KGeH3 (space group R3m) was studied in r²SCAN, where its ΔH$_f$ equals -0.16 eV/atom. Ho$_2$Ni$_3$B$_6$ (space group Cmmm) was studied in r²SCAN, where its ΔH$_f$ equals -0.63 eV/atom. NbW$_3$ (space group P4/mmm) was studied in r²SCAN, where its ΔH$_f$ equals -0.05 eV/atom. SrPb$_2$Sn (space group P4/mmm) was studied in r²SCAN, where its ΔH$_f$ equals -0.42 eV/atom.